{"formula": "C10O10Mn2", "sg": "C2/c", "case": "on the lattice of C10O10Tc2", "xc": "r²SCAN+rVV10", "calculated E_g (direct) [eV]": 3.082}
{"formula": "LiNbRhTl", "sg": "F-43m", "xc": "optB88-vdW", "calculated E_g (direct) [eV]": 0.886}
{"formula": "LiSeAsS", "sg": "Cm", "case": "+1% biaxial strain in the (100) plane, other dimensions held", "xc": "HSE06", "calculated E_g (direct) [eV]": 0.998, "median of the energy distribution of optical transitions [eV]": 1.735}
{"formula": "C26H18N4Ni", "sg": "Cmc21", "case": "at 4.5 GPa", "xc": "DD-RSH-CAM", "calculated E_g (direct) [eV]": 2.462}